First-principles data

Compound & System & Method & Remark & Result \\
\hline
hydroxylated α-cristobalite SiO2(101) surface with a single-silanol density of 4.9 OH/nm² & etch step (*O)2(*S)SiF + HF(g) + NH3(g) → (*O)(*S)SiF2 + *OH + NH3(g) (HF breaking the Si-O back bond, with NH3 as the proton's relay; S in place of one of the site's O neighbours), in-plane supercell area: 1.63 nm2 & r²SCAN+rVV10 & the saddle covers only a later part of the step & zero-point energy contribution to the activation energy from the adsorbed state -0.04 eV; zero-point energy correction to the transition-state energy, relative to the separated reactants 0.19 eV \\
glassy AlF3 & ligand transfer F* + Zn(C2H5)2 → C2H5* + ZnF(C2H5), which hands C2H5 to a top Al atom (originally bonded to 5 F), in-plane supercell area: 1.39 nm2 & r²SCAN+rVV10 & one site of one small amorphous model; the saddle may be that of another motion & zero-point energy contribution to the activation energy from the adsorbed state -0.02 eV; zero-point energy correction to the transition-state energy, relative to the separated reactants 0.00 eV \\
adsorbate-free Ge(001)-(2×1) & reaction H2S(g) → SH* + H* (dissociative adsorption) at the two atoms of one dimer (bare Ge and bare Ge), 2.56 nm² simulation cell & r²SCAN+rVV10 & - & ZPE contribution to the surface reaction barrier E_a, referenced to the adsorbed reactant -0.10 eV; zero-point energy correction to the transition-state energy relative to the separated reactants -0.02 eV; change in the pre-reaction adsorption energy on including ZPE 0.08 eV; zero-point correction to ΔE_rxn, from the separated reactants to the product 0.05 eV \\
β-Si3N4(0001) (NH2: 6.0 nm⁻², NH: 6.0 nm⁻²) & etch step (*N)2(*NH)Si(OCH3) + HF(g) + H2O(g) → (*N)2(*NH)SiF + CH3OH(g) + H2O(g) (HF replacing OCH3, with H2O as the proton's relay), lateral cell size: 1.50 nm² & r²SCAN+rVV10 & a proton is already shared or passed in the adsorbed state & zero-point contribution to the activation barrier measured from the adsorbed reactant 0.08 eV; ZPE contribution to E_coads of both molecules before reaction 0.15 eV \\
hydroxylated anatase-phase TiO2 (001), terminal OH site density 4.7 per nm² & reaction OH* + phenol → OPh* + H2O (surface group's replacement), 1.28 nm² simulation cell & r²SCAN+rVV10 & - & ZPE contribution to the surface reaction barrier E_a, referenced to the adsorbed reactant -0.09 eV; zero-point energy correction to the transition-state energy relative to the separated reactants -0.04 eV; change in the pre-reaction adsorption energy on including ZPE 0.05 eV; ΔE_ZPE of the overall reaction, from separated reactants to separated products -0.06 eV \\
hydroxylated (111) surface of bixbyite-type In2O3, bearing 3.4 bridging OH groups per square nanometre & reaction O-H* + O-In(NMe2)2* → (O)2In(NMe2)* + HNMe2 (later ligand exchange; following O-H* + In(NMe2)3 → O-In(NMe2)2* + HNMe2; the grafted In is bonded to two O of the surface), 1.78 nm² simulation cell & r²SCAN+rVV10 & - & ZPVE correction to the activation barrier -0.08 eV \\